Relaxed structures from a DFT study of Ir(CH2CHCH2)3 adsorbed on Ir(211) precovered with 2.2 CH2CHCH2 per nm²

They can include metastable forms and reference structures, such as a clean host or a free molecule. Learned potentials proposed many of the starting structures, and made any amorphous part.

A slab (C21H35Ir121), relaxed in rev-vdW-DF2 with the first 60 atoms held:
177
Lattice="13.643 0 0 -2.7286 13.3674 0 0 0 25" pbc="T T F"
Ir 6.822 0 6
Ir -0.273 1.337 6
Ir 6.276 2.674 6
Ir -0.819 4.01 6
Ir 5.73 5.347 6
Ir -1.364 6.684 6
Ir 5.184 8.02 6
Ir -1.91 9.357 6
Ir 4.639 10.694 6
Ir -2.456 12.031 6
Ir 2.183 0.446 6.788
Ir 8.732 1.782 6.788
Ir 1.637 3.119 6.788
Ir 8.186 4.456 6.788
Ir 1.091 5.792 6.788
Ir 7.64 7.129 6.788
Ir 0.546 8.466 6.788
Ir 7.094 9.803 6.788
Ir 0 11.139 6.788
Ir 6.549 12.476 6.788
Ir 11.187 0.891 7.575
Ir 4.093 2.228 7.575
Ir 10.642 3.565 7.575
Ir 3.547 4.901 7.575
Ir 10.096 6.238 7.575
Ir 3.002 7.575 7.575
Ir 9.55 8.912 7.575
Ir 2.456 10.248 7.575
Ir 9.004 11.585 7.575
Ir 1.91 12.922 7.575
Ir 0 0 8.363
Ir 6.549 1.337 8.363
Ir -0.546 2.674 8.363
Ir 6.003 4.01 8.363
Ir -1.091 5.347 8.363
Ir 5.457 6.684 8.363
Ir -1.637 8.02 8.363
Ir 4.912 9.357 8.363
Ir -2.183 10.694 8.363
Ir 4.366 12.031 8.363
Ir 9.004 0.446 9.151
Ir 1.91 1.782 9.151
Ir 8.459 3.119 9.151
Ir 1.364 4.456 9.151
Ir 7.913 5.792 9.151
Ir 0.819 7.129 9.151
Ir 7.367 8.466 9.151
Ir 0.273 9.803 9.151
Ir 6.822 11.139 9.151
Ir -0.273 12.476 9.151
Ir 4.366 0.891 9.938
Ir 10.914 2.228 9.938
Ir 3.82 3.565 9.938
Ir 10.369 4.901 9.938
Ir 3.274 6.238 9.938
Ir 9.823 7.575 9.938
Ir 2.729 8.912 9.938
Ir 9.277 10.248 9.938
Ir 2.183 11.585 9.938
Ir 8.732 12.922 9.938
Ir 13.35 1.336 10.717
Ir 6.254 2.674 10.715
Ir 12.804 4.007 10.714
Ir 5.719 5.353 10.711
Ir 12.256 6.681 10.723
Ir 5.17 8.014 10.716
Ir 11.708 9.345 10.718
Ir 4.615 10.686 10.715
Ir 11.174 12.029 10.704
Ir 4.067 13.361 10.713
Ir 2.163 0.446 11.454
Ir 8.705 1.773 11.464
Ir 1.601 3.14 11.51
Ir 8.16 4.459 11.483
Ir 1.056 5.782 11.502
Ir 7.615 7.119 11.485
Ir 0.526 8.445 11.483
Ir 7.068 9.807 11.48
Ir -0.027 11.123 11.461
Ir 6.515 12.459 11.477
Ir 11.195 0.891 12.278
Ir 4.109 2.224 12.275
Ir 10.648 3.558 12.269
Ir 3.556 4.889 12.286
Ir 10.097 6.237 12.309
Ir 2.985 7.593 12.29
Ir 9.566 8.904 12.291
Ir 2.467 10.238 12.287
Ir 9.002 11.589 12.262
Ir 1.921 12.933 12.304
Ir 0.015 -0.001 13.111
Ir 6.558 1.337 13.111
Ir 13.075 2.66 13.112
Ir 6.011 4.018 13.101
Ir 12.513 5.336 13.082
Ir 5.448 6.684 13.125
Ir 11.991 8.025 13.131
Ir 4.904 9.351 13.102
Ir -2.184 10.695 13.108
Ir 4.352 12.03 13.094
Ir 8.97 0.446 13.775
Ir 1.899 1.752 13.771
Ir 8.43 3.108 13.771
Ir 7.345 8.507 13.754
Ir 0.235 9.804 13.764
Ir -0.297 12.47 13.782
Ir 1.34 4.408 13.923
Ir 7.883 5.776 13.908
Ir 0.762 7.123 13.855
Ir 6.755 11.131 13.927
Ir 3.266 6.229 14.497
Ir 9.206 10.271 14.531
Ir 8.744 12.872 14.532
Ir 4.3 0.85 14.558
Ir 10.834 2.224 14.62
Ir 3.814 3.565 14.561
Ir 10.308 4.815 14.565
Ir 9.719 7.575 14.595
Ir 2.672 8.881 14.598
Ir 2.084 11.555 14.552
H -0.392 3.931 15.941
H -0.85 6.441 15.897
C 0.224 6.657 15.871
H 5.239 10.277 15.876
C 0.677 4.137 15.96
C 7.615 6.064 16.027
C 6.053 11.01 15.977
H 4.632 12.657 16.025
C 1.087 5.497 16.068
H 6.533 6.18 16.179
Ir 9.776 0.417 16.299
C 8.358 7.315 16.334
H 11.089 10.731 16.339
C 10.019 10.988 16.342
H 10.645 13.079 16.305
H 6.209 1.419 16.368
H 5.796 3.877 16.365
H 7.723 8.204 16.442
C 9.743 12.451 16.377
C 5.135 1.198 16.456
H 1.282 3.373 16.455
C 4.716 3.718 16.465
H 7.992 5.17 16.541
H 2.076 5.684 16.526
H 0.481 7.507 16.511
C 5.539 12.295 16.528
C 4.27 2.355 16.608
C 10.767 4.333 16.567
C 2.011 9.704 16.617
H 6.857 10.589 16.601
C 2.171 11.161 16.627
C 10.992 2.859 16.701
C 3.074 8.755 16.709
C 9.719 7.456 16.752
H 0.987 9.347 16.764
H 11.649 4.927 16.857
H 12.028 2.584 16.959
H 4.082 9.105 16.952
H 3.134 11.502 17.032
H 4.918 0.355 17.12
H 3.298 2.182 17.079
H 4.216 4.47 17.086
H 10.279 6.602 17.123
H 2.84 7.771 17.124
H 9.474 10.426 17.122
H 1.324 11.685 17.092
H 9.891 4.659 17.151
H 10.015 8.406 17.202
C 8.712 12.95 17.343
C 9.99 2.091 17.499
H 8.999 2.58 17.52
C 5.844 12.843 17.815
H 11.831 0.401 17.97
H 8.333 12.145 17.988
H 7.856 0.176 18.259
H 10.306 1.842 18.525
H 6.419 12.265 18.543

A slab (C21H35Ir121), relaxed in rev-vdW-DF2 with the first 60 atoms held:
177
Lattice="13.643 0 0 -2.7286 13.3674 0 0 0 25" pbc="T T F"
Ir 6.822 0 6
Ir -0.273 1.337 6
Ir 6.276 2.674 6
Ir -0.819 4.01 6
Ir 5.73 5.347 6
Ir -1.364 6.684 6
Ir 5.184 8.02 6
Ir -1.91 9.357 6
Ir 4.639 10.694 6
Ir -2.456 12.031 6
Ir 2.183 0.446 6.788
Ir 8.732 1.782 6.788
Ir 1.637 3.119 6.788
Ir 8.186 4.456 6.788
Ir 1.091 5.792 6.788
Ir 7.64 7.129 6.788
Ir 0.546 8.466 6.788
Ir 7.094 9.803 6.788
Ir 0 11.139 6.788
Ir 6.549 12.476 6.788
Ir 11.187 0.891 7.575
Ir 4.093 2.228 7.575
Ir 10.642 3.565 7.575
Ir 3.547 4.901 7.575
Ir 10.096 6.238 7.575
Ir 3.002 7.575 7.575
Ir 9.55 8.912 7.575
Ir 2.456 10.248 7.575
Ir 9.004 11.585 7.575
Ir 1.91 12.922 7.575
Ir 0 0 8.363
Ir 6.549 1.337 8.363
Ir -0.546 2.674 8.363
Ir 6.003 4.01 8.363
Ir -1.091 5.347 8.363
Ir 5.457 6.684 8.363
Ir -1.637 8.02 8.363
Ir 4.912 9.357 8.363
Ir -2.183 10.694 8.363
Ir 4.366 12.031 8.363
Ir 9.004 0.446 9.151
Ir 1.91 1.782 9.151
Ir 8.459 3.119 9.151
Ir 1.364 4.456 9.151
Ir 7.913 5.792 9.151
Ir 0.819 7.129 9.151
Ir 7.367 8.466 9.151
Ir 0.273 9.803 9.151
Ir 6.822 11.139 9.151
Ir -0.273 12.476 9.151
Ir 4.366 0.891 9.938
Ir 10.914 2.228 9.938
Ir 3.82 3.565 9.938
Ir 10.369 4.901 9.938
Ir 3.274 6.238 9.938
Ir 9.823 7.575 9.938
Ir 2.729 8.912 9.938
Ir 9.277 10.248 9.938
Ir 2.183 11.585 9.938
Ir 8.732 12.922 9.938
Ir 13.352 1.336 10.717
Ir 6.258 2.672 10.705
Ir 12.807 4.008 10.715
Ir 5.715 5.353 10.707
Ir 12.255 6.684 10.721
Ir 5.165 8.018 10.717
Ir 11.708 9.35 10.723
Ir 4.62 10.684 10.72
Ir 11.171 12.032 10.708
Ir 4.069 13.356 10.709
Ir 2.153 0.455 11.482
Ir 8.704 1.768 11.461
Ir 1.606 3.121 11.514
Ir 8.159 4.455 11.455
Ir 1.07 5.765 11.499
Ir 7.608 7.146 11.49
Ir 0.525 8.459 11.457
Ir 7.071 9.801 11.518
Ir -0.031 11.137 11.46
Ir 6.519 12.452 11.475
Ir 11.192 0.9 12.278
Ir 4.087 2.232 12.275
Ir 10.65 3.564 12.266
Ir 3.557 4.891 12.306
Ir 10.115 6.245 12.295
Ir 3.008 7.583 12.28
Ir 9.556 8.905 12.3
Ir 2.466 10.227 12.29
Ir 8.998 11.585 12.268
Ir 1.91 12.937 12.283
Ir 6.548 1.333 13.093
Ir 13.052 2.677 13.086
Ir 6.005 4.005 13.103
Ir 12.537 5.364 13.093
Ir 5.457 6.677 13.114
Ir 4.908 9.34 13.094
Ir 11.451 10.697 13.118
Ir 4.358 12.033 13.103
Ir 10.91 13.365 13.095
Ir -1.633 8.03 13.155
Ir 7.895 5.746 13.745
Ir 8.97 0.447 13.765
Ir 8.418 3.108 13.761
Ir 0.797 7.148 13.77
Ir 0.228 9.817 13.773
Ir -0.295 12.482 13.787
Ir 1.869 1.77 13.861
Ir 1.329 4.475 13.947
Ir 7.353 8.466 13.92
Ir 6.749 11.141 13.926
Ir 10.262 4.834 14.546
Ir 9.223 10.294 14.548
Ir 2.082 11.573 14.491
Ir 8.71 12.893 14.532
Ir 4.338 0.832 14.574
Ir 10.832 2.259 14.628
Ir 3.859 3.584 14.561
Ir 3.225 6.277 14.552
Ir 9.742 7.528 14.586
Ir 2.643 8.934 14.591
H -0.625 4.19 15.802
H 0.06 1.766 15.85
C 1.128 2.018 15.851
C 0.417 4.476 15.917
H 5.245 10.329 15.92
C 7.262 8.053 16.039
C 6.033 11.097 15.978
H 4.557 12.69 16.011
C 1.381 3.446 16.074
H 6.45 1.255 16.207
H 6.016 3.72 16.188
H 6.319 7.516 16.206
Ir 9.722 0.497 16.289
C 8.447 7.214 16.341
H 10.615 13.127 16.313
C 5.391 1.041 16.395
C 4.945 3.559 16.366
H 0.584 5.435 16.415
C 9.909 11.076 16.387
C 9.686 12.546 16.395
H 1.705 1.35 16.504
H 8.243 6.145 16.472
H 10.968 10.784 16.459
C 5.48 12.369 16.51
C 4.533 2.183 16.578
H 2.305 3.719 16.594
C 10.628 4.465 16.577
C 3.481 6.73 16.588
C 3.446 8.2 16.565
H 7.272 9.007 16.574
H 6.859 10.752 16.613
C 10.876 2.992 16.708
C 9.735 7.687 16.741
H 4.41 8.707 16.679
C 2.263 8.983 16.71
H 11.492 5.079 16.878
H 4.452 6.334 16.918
H 11.908 2.749 17.008
H 1.317 8.486 16.95
H 5.213 0.182 17.051
H 3.611 2.021 17.144
H 4.514 4.288 17.061
H 9.727 4.788 17.126
H 9.862 8.713 17.079
H 2.357 9.995 17.113
H 9.294 10.559 17.145
H 2.652 6.271 17.154
H 10.428 6.981 17.2
C 8.682 13.115 17.352
C 9.866 2.197 17.469
H 8.863 2.659 17.454
C 5.78 12.919 17.796
H 11.817 0.616 17.897
H 8.325 12.366 18.075
H 7.786 0.242 18.245
H 10.155 1.964 18.507
H 6.363 12.344 18.521

A slab (C21H35Ir121), relaxed in rev-vdW-DF2 with the first 60 atoms held:
177
Lattice="13.643 0 0 -2.7286 13.3674 0 0 0 25" pbc="T T F"
Ir 6.822 0 6
Ir -0.273 1.337 6
Ir 6.276 2.674 6
Ir -0.819 4.01 6
Ir 5.73 5.347 6
Ir -1.364 6.684 6
Ir 5.184 8.02 6
Ir -1.91 9.357 6
Ir 4.639 10.694 6
Ir -2.456 12.031 6
Ir 2.183 0.446 6.788
Ir 8.732 1.782 6.788
Ir 1.637 3.119 6.788
Ir 8.186 4.456 6.788
Ir 1.091 5.792 6.788
Ir 7.64 7.129 6.788
Ir 0.546 8.466 6.788
Ir 7.094 9.803 6.788
Ir 0 11.139 6.788
Ir 6.549 12.476 6.788
Ir 11.187 0.891 7.575
Ir 4.093 2.228 7.575
Ir 10.642 3.565 7.575
Ir 3.547 4.901 7.575
Ir 10.096 6.238 7.575
Ir 3.002 7.575 7.575
Ir 9.55 8.912 7.575
Ir 2.456 10.248 7.575
Ir 9.004 11.585 7.575
Ir 1.91 12.922 7.575
Ir 0 0 8.363
Ir 6.549 1.337 8.363
Ir -0.546 2.674 8.363
Ir 6.003 4.01 8.363
Ir -1.091 5.347 8.363
Ir 5.457 6.684 8.363
Ir -1.637 8.02 8.363
Ir 4.912 9.357 8.363
Ir -2.183 10.694 8.363
Ir 4.366 12.031 8.363
Ir 9.004 0.446 9.151
Ir 1.91 1.782 9.151
Ir 8.459 3.119 9.151
Ir 1.364 4.456 9.151
Ir 7.913 5.792 9.151
Ir 0.819 7.129 9.151
Ir 7.367 8.466 9.151
Ir 0.273 9.803 9.151
Ir 6.822 11.139 9.151
Ir -0.273 12.476 9.151
Ir 4.366 0.891 9.938
Ir 10.914 2.228 9.938
Ir 3.82 3.565 9.938
Ir 10.369 4.901 9.938
Ir 3.274 6.238 9.938
Ir 9.823 7.575 9.938
Ir 2.729 8.912 9.938
Ir 9.277 10.248 9.938
Ir 2.183 11.585 9.938
Ir 8.732 12.922 9.938
Ir 13.349 1.337 10.718
Ir 6.254 2.672 10.711
Ir 12.803 4.009 10.715
Ir 5.718 5.353 10.707
Ir 12.262 6.685 10.716
Ir 5.173 8.02 10.713
Ir 11.711 9.349 10.713
Ir 4.621 10.68 10.722
Ir 11.174 12.029 10.704
Ir 4.069 13.358 10.714
Ir 2.162 0.445 11.455
Ir 8.705 1.772 11.466
Ir 1.6 3.14 11.51
Ir 8.159 4.456 11.476
Ir 1.054 5.782 11.502
Ir 7.609 7.132 11.496
Ir 0.521 8.447 11.486
Ir 7.07 9.8 11.515
Ir -0.02 11.124 11.461
Ir 6.516 12.454 11.481
Ir 11.192 0.902 12.278
Ir 4.108 2.223 12.276
Ir 10.644 3.562 12.271
Ir 3.553 4.888 12.284
Ir 10.079 6.239 12.287
Ir 2.981 7.593 12.289
Ir 9.55 8.916 12.272
Ir 2.475 10.236 12.293
Ir 9 11.586 12.267
Ir 1.923 12.935 12.306
Ir 0.013 0.003 13.104
Ir 6.557 1.336 13.109
Ir 13.07 2.663 13.112
Ir 6.009 4.006 13.096
Ir 12.5 5.339 13.077
Ir 5.428 6.688 13.08
Ir 11.986 8.023 13.133
Ir 4.915 9.344 13.1
Ir -2.18 10.697 13.101
Ir 4.357 12.031 13.096
Ir 8.975 0.45 13.777
Ir 1.895 1.754 13.77
Ir 8.43 3.112 13.772
Ir 0.236 9.805 13.764
Ir -0.296 12.472 13.781
Ir 1.328 4.411 13.928
Ir 7.865 5.78 13.857
Ir 0.756 7.125 13.855
Ir 7.386 8.446 13.909
Ir 6.767 11.135 13.926
Ir 3.254 6.227 14.492
Ir 9.245 10.3 14.546
Ir 8.727 12.894 14.524
Ir 4.304 0.848 14.566
Ir 10.834 2.26 14.637
Ir 3.795 3.562 14.553
Ir 10.282 4.847 14.568
Ir 9.831 7.601 14.558
Ir 2.675 8.877 14.602
Ir 2.083 11.553 14.553
H 5.964 6.014 15.781
C 7.05 6.173 15.79
H -0.449 3.96 15.921
H -0.859 6.453 15.898
C 0.217 6.659 15.87
H 5.259 10.292 15.888
C 0.625 4.137 15.954
C 7.441 7.598 15.97
C 6.069 11.031 15.979
H 4.636 12.665 16.015
C 1.064 5.485 16.069
H 11.226 10.988 16.173
Ir 9.76 0.466 16.299
C 10.142 11.148 16.276
H 10.601 13.287 16.303
H 6.216 1.415 16.38
H 1.207 3.354 16.45
H 5.72 3.839 16.42
C 8.859 7.734 16.427
H 6.694 8.265 16.436
C 9.756 12.584 16.359
C 5.151 1.156 16.468
C 4.64 3.655 16.48
H 7.551 5.482 16.489
H 2.051 5.654 16.535
H 0.485 7.505 16.51
C 5.545 12.316 16.523
C 4.241 2.272 16.61
C 10.629 4.44 16.594
C 2.023 9.69 16.619
H 6.879 10.621 16.602
C 2.18 11.148 16.626
C 10.9 2.967 16.718
C 3.089 8.744 16.709
H 1.001 9.332 16.775
H 11.471 5.065 16.936
H 9.073 8.676 16.944
H 4.097 9.099 16.946
H 11.942 2.734 16.993
H 9.209 6.882 17.032
H 3.145 11.491 17.026
H 4.959 0.296 17.116
H 3.267 2.064 17.061
H 4.111 4.376 17.113
H 9.707 4.743 17.119
H 2.862 7.759 17.125
H 9.727 10.538 17.098
H 1.335 11.669 17.097
C 8.683 12.972 17.332
C 9.924 2.151 17.5
H 8.916 2.602 17.525
C 5.832 12.876 17.81
H 8.309 12.1 17.887
H 11.75 0.376 18.044
H 7.828 0.196 18.246
H 10.248 1.905 18.525
H 6.413 12.312 18.545

A slab (C21H35Ir121), relaxed in rev-vdW-DF2 with the first 60 atoms held:
177
Lattice="13.643 0 0 -2.7286 13.3674 0 0 0 25" pbc="T T F"
Ir 6.822 0 6
Ir -0.273 1.337 6
Ir 6.276 2.674 6
Ir -0.819 4.01 6
Ir 5.73 5.347 6
Ir -1.364 6.684 6
Ir 5.184 8.02 6
Ir -1.91 9.357 6
Ir 4.639 10.694 6
Ir -2.456 12.031 6
Ir 2.183 0.446 6.788
Ir 8.732 1.782 6.788
Ir 1.637 3.119 6.788
Ir 8.186 4.456 6.788
Ir 1.091 5.792 6.788
Ir 7.64 7.129 6.788
Ir 0.546 8.466 6.788
Ir 7.094 9.803 6.788
Ir 0 11.139 6.788
Ir 6.549 12.476 6.788
Ir 11.187 0.891 7.575
Ir 4.093 2.228 7.575
Ir 10.642 3.565 7.575
Ir 3.547 4.901 7.575
Ir 10.096 6.238 7.575
Ir 3.002 7.575 7.575
Ir 9.55 8.912 7.575
Ir 2.456 10.248 7.575
Ir 9.004 11.585 7.575
Ir 1.91 12.922 7.575
Ir 0 0 8.363
Ir 6.549 1.337 8.363
Ir -0.546 2.674 8.363
Ir 6.003 4.01 8.363
Ir -1.091 5.347 8.363
Ir 5.457 6.684 8.363
Ir -1.637 8.02 8.363
Ir 4.912 9.357 8.363
Ir -2.183 10.694 8.363
Ir 4.366 12.031 8.363
Ir 9.004 0.446 9.151
Ir 1.91 1.782 9.151
Ir 8.459 3.119 9.151
Ir 1.364 4.456 9.151
Ir 7.913 5.792 9.151
Ir 0.819 7.129 9.151
Ir 7.367 8.466 9.151
Ir 0.273 9.803 9.151
Ir 6.822 11.139 9.151
Ir -0.273 12.476 9.151
Ir 4.366 0.891 9.938
Ir 10.914 2.228 9.938
Ir 3.82 3.565 9.938
Ir 10.369 4.901 9.938
Ir 3.274 6.238 9.938
Ir 9.823 7.575 9.938
Ir 2.729 8.912 9.938
Ir 9.277 10.248 9.938
Ir 2.183 11.585 9.938
Ir 8.732 12.922 9.938
Ir 13.361 1.32 10.691
Ir 6.251 2.672 10.717
Ir 12.808 4.004 10.712
Ir 5.713 5.334 10.712
Ir 12.254 6.679 10.703
Ir 5.162 8.021 10.717
Ir 11.701 9.358 10.717
Ir 4.615 10.7 10.72
Ir 11.162 12.023 10.711
Ir 4.078 13.365 10.718
Ir 2.157 0.433 11.47
Ir 8.705 1.775 11.502
Ir 1.611 3.112 11.466
Ir 8.168 4.421 11.495
Ir 1.058 5.779 11.472
Ir 7.616 7.122 11.457
Ir 0.518 8.467 11.451
Ir 7.059 9.815 11.48
Ir -0.024 11.142 11.47
Ir 6.521 12.477 11.513
Ir 11.175 0.908 12.265
Ir 4.094 2.228 12.324
Ir 10.636 3.567 12.267
Ir 3.549 4.909 12.337
Ir 10.116 6.217 12.264
Ir 3.017 7.57 12.28
Ir 9.566 8.938 12.296
Ir 2.461 10.275 12.309
Ir 8.983 11.595 12.303
Ir 1.903 12.928 12.27
Ir 6.534 1.34 13.049
Ir -0.532 2.663 13.114
Ir 5.999 4.018 13.117
Ir 5.471 6.677 13.079
Ir 11.998 8.011 13.093
Ir 4.903 9.358 13.113
Ir 11.452 10.683 13.119
Ir 4.355 12.014 13.096
Ir -2.722 13.361 13.085
Ir -1.087 5.336 13.188
Ir 1.876 1.743 13.746
Ir 7.36 8.428 13.749
Ir 1.314 4.496 13.796
Ir 7.893 5.799 13.772
Ir 0.792 7.147 13.769
Ir 0.23 9.764 13.759
Ir 8.967 0.46 13.863
Ir 6.775 11.146 13.903
Ir -0.354 12.448 13.875
Ir 8.432 3.142 13.996
Ir 4.301 0.901 14.525
Ir 9.718 7.53 14.516
Ir 2.584 8.9 14.549
Ir 8.746 12.941 14.502
Ir 10.939 2.215 14.556
Ir 3.636 3.526 14.624
Ir 10.375 4.941 14.606
Ir 3.32 6.298 14.589
Ir 9.177 10.234 14.585
Ir 2.064 11.562 14.575
Ir -0.708 3.908 15.545
H 6.448 2.044 15.651
C 8.173 0.707 15.833
C 7.538 2.037 15.788
H 5.406 7.459 15.94
H -0.572 6.535 15.977
C 6.713 10.894 16.04
C -0.492 12.149 15.982
H 4.72 13.264 15.978
H 12.016 0.104 16.246
C 8.139 3.263 16.169
C 4.624 6.752 16.238
H -1.215 11.35 16.19
C 11.588 1.189 16.28
H 5.75 10.414 16.264
C 1.934 12.803 16.323
H 4.236 0.529 16.371
H 2.102 2.111 16.436
C 2.363 3.179 16.404
H 7.488 4.109 16.406
C 11.041 5.972 16.43
C 10.571 7.381 16.411
C 7.883 10.037 16.363
C 0.902 11.796 16.389
H -0.84 13.099 16.422
C -1.128 5.748 16.521
H 11.372 8.129 16.508
H 7.666 8.977 16.535
H 6.767 11.887 16.505
H 8.988 0.636 16.565
H 1.515 5.147 16.588
C 3.371 7.293 16.648
C 3.104 8.741 16.571
H 9.091 3.247 16.707
C 1.201 4.097 16.651
H 5.011 5.832 16.676
H 3.991 9.368 16.75
C 9.177 10.511 16.737
C 12.669 2.076 16.784
C 3.709 3.502 16.774
H 0.021 1.648 16.945
H 10.735 1.137 16.975
H 9.3 11.552 17.042
H 2.82 12.76 16.964
H 4.368 2.712 17.145
H 10.457 5.347 17.13
H 9.744 7.58 17.113
H 1.052 10.936 17.05
H 3.892 4.476 17.231
H 2.257 9.071 17.188
H 9.87 9.822 17.226
H 2.69 6.689 17.257
C 12.267 3.247 17.484
H 11.193 3.408 17.618
H -0.768 5.722 17.564
H 0.891 3.911 17.695
H 12.872 3.64 18.302

A slab (C21H35Ir121), relaxed in rev-vdW-DF2 with the first 60 atoms held:
177
Lattice="13.643 0 0 -2.7286 13.3674 0 0 0 25" pbc="T T F"
Ir 6.822 0 6
Ir -0.273 1.337 6
Ir 6.276 2.674 6
Ir -0.819 4.01 6
Ir 5.73 5.347 6
Ir -1.364 6.684 6
Ir 5.184 8.02 6
Ir -1.91 9.357 6
Ir 4.639 10.694 6
Ir -2.456 12.031 6
Ir 2.183 0.446 6.788
Ir 8.732 1.782 6.788
Ir 1.637 3.119 6.788
Ir 8.186 4.456 6.788
Ir 1.091 5.792 6.788
Ir 7.64 7.129 6.788
Ir 0.546 8.466 6.788
Ir 7.094 9.803 6.788
Ir 0 11.139 6.788
Ir 6.549 12.476 6.788
Ir 11.187 0.891 7.575
Ir 4.093 2.228 7.575
Ir 10.642 3.565 7.575
Ir 3.547 4.901 7.575
Ir 10.096 6.238 7.575
Ir 3.002 7.575 7.575
Ir 9.55 8.912 7.575
Ir 2.456 10.248 7.575
Ir 9.004 11.585 7.575
Ir 1.91 12.922 7.575
Ir 0 0 8.363
Ir 6.549 1.337 8.363
Ir -0.546 2.674 8.363
Ir 6.003 4.01 8.363
Ir -1.091 5.347 8.363
Ir 5.457 6.684 8.363
Ir -1.637 8.02 8.363
Ir 4.912 9.357 8.363
Ir -2.183 10.694 8.363
Ir 4.366 12.031 8.363
Ir 9.004 0.446 9.151
Ir 1.91 1.782 9.151
Ir 8.459 3.119 9.151
Ir 1.364 4.456 9.151
Ir 7.913 5.792 9.151
Ir 0.819 7.129 9.151
Ir 7.367 8.466 9.151
Ir 0.273 9.803 9.151
Ir 6.822 11.139 9.151
Ir -0.273 12.476 9.151
Ir 4.366 0.891 9.938
Ir 10.914 2.228 9.938
Ir 3.82 3.565 9.938
Ir 10.369 4.901 9.938
Ir 3.274 6.238 9.938
Ir 9.823 7.575 9.938
Ir 2.729 8.912 9.938
Ir 9.277 10.248 9.938
Ir 2.183 11.585 9.938
Ir 8.732 12.922 9.938
Ir 13.359 1.321 10.691
Ir 6.253 2.672 10.719
Ir 12.808 4.005 10.711
Ir 5.715 5.335 10.711
Ir 12.255 6.681 10.705
Ir 5.161 8.021 10.718
Ir 11.7 9.357 10.718
Ir 4.618 10.699 10.723
Ir 11.163 12.022 10.71
Ir 4.077 13.363 10.718
Ir 2.155 0.431 11.467
Ir 8.705 1.777 11.502
Ir 1.607 3.109 11.463
Ir 8.171 4.423 11.496
Ir 1.058 5.784 11.469
Ir 7.611 7.122 11.458
Ir 0.517 8.47 11.456
Ir 7.066 9.815 11.482
Ir -0.021 11.138 11.471
Ir 6.518 12.478 11.513
Ir 11.17 0.906 12.263
Ir 4.095 2.221 12.319
Ir 10.641 3.57 12.269
Ir 3.562 4.887 12.31
Ir 10.116 6.219 12.267
Ir 3.019 7.586 12.277
Ir 9.559 8.937 12.296
Ir 2.455 10.258 12.322
Ir 8.987 11.593 12.303
Ir 1.902 12.917 12.269
Ir 6.535 1.336 13.049
Ir -0.533 2.664 13.114
Ir 6 4.022 13.116
Ir 5.457 6.675 13.105
Ir 12.002 8.01 13.103
Ir 4.917 9.36 13.105
Ir 11.449 10.682 13.116
Ir 4.352 12.015 13.1
Ir -2.726 13.364 13.082
Ir -1.082 5.341 13.182
Ir 1.872 1.739 13.744
Ir 1.318 4.493 13.791
Ir 7.891 5.799 13.777
Ir 0.809 7.165 13.781
Ir 7.355 8.425 13.755
Ir 0.223 9.764 13.762
Ir 8.967 0.462 13.865
Ir 6.777 11.153 13.903
Ir -0.361 12.451 13.866
Ir 8.435 3.144 13.994
Ir 4.3 0.899 14.52
Ir 3.181 6.25 14.532
Ir 9.719 7.53 14.519
Ir 8.75 12.942 14.5
Ir 10.945 2.217 14.558
Ir 3.637 3.522 14.61
Ir 10.378 4.941 14.605
Ir 2.696 8.935 14.596
Ir 9.176 10.231 14.585
Ir 2.05 11.573 14.572
Ir -0.681 3.91 15.547
H 6.45 2.049 15.648
C 8.176 0.714 15.836
C 7.54 2.042 15.787
H -0.572 6.537 15.979
C 6.737 10.951 16.047
C -0.522 12.18 15.972
H 4.724 13.27 15.986
H 12.029 0.106 16.244
C 8.14 3.268 16.167
H 4.903 8.729 16.167
H -1.255 11.391 16.185
C 11.607 1.193 16.279
C 3.938 8.241 16.333
H 5.759 10.524 16.305
C 1.909 12.812 16.325
H 4.222 0.542 16.369
C 2.405 3.211 16.417
H 7.49 4.115 16.402
C 11.045 5.962 16.431
C 3.957 6.779 16.411
C 10.568 7.368 16.415
C 7.883 10.062 16.366
C 0.865 11.817 16.382
H -0.862 13.139 16.4
H 2.14 2.145 16.464
C -1.123 5.746 16.522
H 4.965 6.35 16.502
H 11.366 8.12 16.518
H 7.64 9.006 16.536
H 6.841 11.949 16.493
H 8.992 0.649 16.567
H 1.53 5.179 16.601
H 9.092 3.251 16.705
C 1.236 4.122 16.665
C 2.829 9.042 16.736
C 9.19 10.502 16.737
C 12.693 2.075 16.78
C 3.768 3.512 16.754
H 0.044 1.644 16.936
H 10.756 1.145 16.978
H 1 10.95 17.035
H 9.341 11.541 17.041
H 2.789 12.763 16.973
H 4.41 2.7 17.111
H 10.465 5.332 17.13
H 9.737 7.561 17.116
H 3.035 10.057 17.084
H 4.019 4.483 17.178
H 3.264 6.378 17.166
H 1.973 8.555 17.219
H 9.868 9.797 17.223
C 12.298 3.245 17.486
H 11.224 3.409 17.622
H -0.764 5.722 17.565
H 0.921 3.932 17.706
H -0.738 3.633 18.304
